Calculated properties

* N on C's site near the interface of nitrided SiO2 on the polar faces of 4H-SiC, interface 1, nitrided SiO₂ against the Si face ((0001)) of 4H-SiC, 6.4 Å into the 4H-SiC: r2SCAN (remark: one site in one model; shallow levels aren't counted) stable charge across the gap of 4H-SiC 1 e